In the lab, BaTiO3 (perovskite, P4mm) shows a band gap of 3.22 eV.
Q: What does DD-r2SCANH give for BaTiO3 in R-3?
A: The calculated band gap is 6.0 eV.

Q: What does DFT (r2SCAN) give for IrRhZnGa in F-43m (+1.5% biaxial strain in the (110) plane)?
A: The density is 13.02 g/cm³, the mean distance to the nearest neighbour is 2.587 Å, the shortest distance from Ga to its first shell of neighbours is 2.585 Å, the longest distance from Ga to its first shell of neighbours is 2.639 Å and the strain normal to the (110) plane is -1.238 %.

Q: What does HSE06+D3(BJ) give for HfPbSe3Te in P3m1 (+2.4% biaxial strain in the (0001) plane)?
A: The volume is 27 Å³/atom.

Task: estimate the DFT (LDA) result for Ba2CaAl2As4 in C2/m.
Answer: volume 25 Å³/atom